| formula | space group | system | functional | remark | result |
|---|---|---|---|---|---|
| Zn4SSe2Te | Pmm2 | -2% uniaxial strain along [100] | vdW-DF-cx | - | ΔE vs. the undeformed cell 2.071 meV per atom; uniaxial tensile stress (negative in compression) -1.442 GPa |
| InGa2AlS6 | R3 | - | PBEsol+D3(BJ) | - | electron band mass 0.11 m_e |
| Ba2LaTaO6 | Pmm2 | at 2 GPa | r²SCAN | doubtful: two programs disagree under PBEsol | electron band mass 1.91 m_e |
| cubic BaZrO3 | Pm-3m | +1.6% uniaxial strain along [111], other dimensions held | rigid-ion Morse (force field) | - | ΔE vs. the undeformed cell 3.346 meV per atom; uniaxial tensile stress (negative in compression) 4.478 GPa |